First-principles data

Compound  Method  Remark  Minimum energy thermochemically required for the reaction at 0 K [eV]
electron-induced dipolar dissociation of gaseous SbO2(OH) into O⁻ and SbO(OH)⁺  B2GP-PLYP-D3(BJ)//ωB97X-D3(BJ)  not checked against measurements  10.69